{"formula": "HfO2", "sg": "Pca21", "case": "La on Hf's site next to a vacancy of O, charge 0, spin 1/2, on the O site with 3 Hf at a mean 2.10 Å, about C1 symmetry, nucleus: O with 4 Hf at 2.04 to 2.25 Å, 5.47 Å from the atom with the most spin", "xc": "HSE06", "remark": "the electron may be partly the host's own", "¹⁷O principal hyperfine coupling constant (smallest in magnitude) [MHz]": -7.12, "¹⁷O principal hyperfine coupling constant (middle by magnitude) [MHz]": -7.19, "largest-magnitude principal value of the ¹⁷O hyperfine tensor [MHz]": -11.5, "core contribution to the ¹⁷O Fermi contact term [MHz]": 0.97}
{"formula": "corundum (Al₂O₃)", "case": "aluminum-site vacancy complexed with a zinc dopant on an aluminum site, charge -1, spin 3/2, about C1 symmetry, nucleus: O with 3 Al at 1.82 to 2.01 Å and 1 Zn at 2.13 Å, 5.6 Å from the atom with the most spin", "xc": "HSE06", "remark": "the ground state is unsure", "¹⁷O principal hyperfine coupling constant (smallest in magnitude) [MHz]": -2.60, "¹⁷O principal hyperfine coupling constant (middle by magnitude) [MHz]": -2.70, "largest-magnitude principal value of the ¹⁷O hyperfine tensor [MHz]": -20.0, "core contribution to the ¹⁷O Fermi contact term [MHz]": 4.72}
{"formula": "beta-Ga2O3", "sg": "C2/m", "case": "Tc on Ga's site, charge +1, spin 3/2, on the Ga site with 6 O at a mean 2.00 Å, about Cs symmetry, nucleus: O with 2 Ga at 1.86 to 1.99 Å and 1 Tc at 1.97 Å, 1.97 Å from the atom with the most spin, mean of 2 alike", "xc": "HSE06", "¹⁷O principal hyperfine coupling constant (smallest in magnitude) [MHz]": -1.35, "¹⁷O principal hyperfine coupling constant (middle by magnitude) [MHz]": 4.56, "largest-magnitude principal value of the ¹⁷O hyperfine tensor [MHz]": -8.75, "core contribution to the ¹⁷O Fermi contact term [MHz]": 3.40}
{"formula": "HfZrO4", "sg": "Pc", "case": "C on O's site next to C on O's site, polar orthorhombic phase, Hf and Zr in alternate (001) planes, charge +1, spin 1/2, on the O site with 2 Hf and 2 Zr at a mean 2.19 Å and the O site with 2 Hf and 2 Zr at a mean 2.19 Å, about C1 symmetry, nucleus: O with 2 Hf at 2.05 to 2.12 Å and 1 Zr at 2.06 Å, 2.71 Å from the atom with the most spin", "xc": "HSE06", "remark": "this charge is never the stable one", "¹⁷O principal hyperfine coupling constant (smallest in magnitude) [MHz]": -4.19, "¹⁷O principal hyperfine coupling constant (middle by magnitude) [MHz]": -4.62, "largest-magnitude principal value of the ¹⁷O hyperfine tensor [MHz]": -16.4, "core contribution to the ¹⁷O Fermi contact term [MHz]": 2.74}
{"formula": "monoclinic ZrO₂", "sg": "P2₁/c, No. 14", "case": "selenium dopant on an oxygen site, charge +3, spin 1/2, on the O site with 3 Zr at a mean 2.09 Å, about C1 symmetry, nucleus: O with 4 Zr at 2.12 to 2.31 Å, 2.94 Å from the atom with the most spin", "xc": "HSE06", "remark": "this charge is never the stable one", "¹⁷O principal hyperfine coupling constant (smallest in magnitude) [MHz]": -2.67, "¹⁷O principal hyperfine coupling constant (middle by magnitude) [MHz]": -2.71, "largest-magnitude principal value of the ¹⁷O hyperfine tensor [MHz]": -14.4, "core contribution to the ¹⁷O Fermi contact term [MHz]": 3.09}